Computed values

EV93 gives Pt4W (I4/m, No. 87) a DOS near EF (about ±0.2 eV) of 0.848 states/eV per atom. MACE-MPA-0 (machine-learned potential) predicts that LaZn2GaAl (Imm2) (+1% biaxial strain in the (001) plane) has an energy relative to the unstrained structure of 1.192 meV atom⁻¹ and an average in-plane stress (σxx + σyy)/2 (tensile > 0) of 0.941 GPa. rMS-RPBEl predicts that Mo2As3 (C2/m, No. 12) (+2% [001] uniaxial strain) has a DOS near EF (about ±0.2 eV) of 0.376 states/eV per atom. r²SCAN predicts that Ti2VSi3C6 (P3m1, No. 156) (at a pressure of 8 GPa) has a relative volume change of -3.713 %.